crystal & space group & case & method & result \\
\hline
V$_3$S$_2$Se$_4$ & P$\bar{3}$m1, No. 164 & - & optB88-vdW & net magnetization 0.29 μB/atom \\
MgHgS$_2$ & R$\bar{3}$m, No. 166 & 2 GPa & r2SCAN & volume 23.1 Å³/atom \\